Sr2TiNbO6 [P4/mmm], at 8 GPa by r2SCAN+rVV10 → near-Fermi-level density of states (DOS, window half-width ≈ 0.2 eV) 0.189 states/eV per atom
Li2Br3 [R-3c] by r²SCAN → near-Fermi-level density of states (DOS, window half-width ≈ 0.2 eV) 1.024 states/eV per atom
intermetallic MnFeNi6 [P4/mmm] by PBE → near-Fermi-level density of states (DOS, window half-width ≈ 0.2 eV) 0.722 states/eV per atom, electron spin polarization in an energy window around EF -33.68 %, highest spin magnetic moment among all atomic sites 3.159 Bohr magnetons
C3 Si2 [R3m], under an applied pressure of 3 GPa by PBEsol → near-Fermi-level density of states (DOS, window half-width ≈ 0.2 eV) 0.072 states/eV per atom
CoNiAl2 [Cmcm] by PBEsol → near-Fermi-level density of states (DOS, window half-width ≈ 0.2 eV) 0.719 states/eV per atom, highest spin magnetic moment among all atomic sites 0.001 Bohr magnetons
AgCoAl [R3m] by r²SCAN → near-Fermi-level density of states (DOS, window half-width ≈ 0.2 eV) 0.312 states/eV per atom, Fermi-surface average of vF 6.583 10⁵ m/s, electron spin polarization in an energy window around EF 4.43 %, highest spin magnetic moment among all atomic sites 1.559 Bohr magnetons
C4 Ge1 Si4 Sn1 [P3m1], under an applied pressure of 4 GPa by rev-vdW-DF2 → near-Fermi-level density of states (DOS, window half-width ≈ 0.2 eV) 0.193 states/eV per atom
intermetallic TaVCo4 [F-43m], uniaxial [001] strain of -3.6% by LDA → near-Fermi-level density of states (DOS, window half-width ≈ 0.2 eV) 1.733 states/eV per atom, highest spin magnetic moment among all atomic sites 0.000 Bohr magnetons